Simulation summary

Within SCAN+rVV10, a free-standing 2D crystal of monoclinic Hf2Se4TaTe2 (C2/m) (1 ML) is found to have an E_vac − EF of 4.83 eV. Within WC, monoclinic Au3Pd2Sn2(010) (C2/m) (8.7 Å thin film) is found to have an E_vac − EF of 4.50 eV.